Calculated properties

## otherwise H-covered Si(001)-2×1, band of the antisymmetric Si-H stretch of SiH3 bonded to Ge (2 modes per cell) at the reacting site after the step SiH3Cl(g) → SiH3* + Cl* (at neighbouring atoms of two dimers in one row (bare Ge and bare Ge)), 2.4 nm² cell
r²SCAN+rVV10 results
remark: the product may have lower forms
mean length of the bonds involved in the stretch: 1.482 Å
Cartesian interatomic force constant along the bond: 17.0 eV/Å²

## a-SiO2 (4.1 OH/nm²), band of the Si-O stretch of OH bonded to Si (mixed with the motion of the slab's own bonds; bend of OH bonded to Si; one mode per cell) at the reacting site after the step O-H* + SiHCl3 → O-SiHCl2* + HCl, slab model with a cell area of 1.5 nm²
r²SCAN+rVV10 results
remark: one small patch, and a learned potential made the glass; the product may have lower forms
mean length of the bonds involved in the stretch: 1.626 Å
Cartesian interatomic force constant along the bond: 26.5 eV/Å²